Computed values

When SrLaGaO4 (I4mm) is calculated with GW (G0W0 from PBE), the computed band-gap energy is 5.2 eV.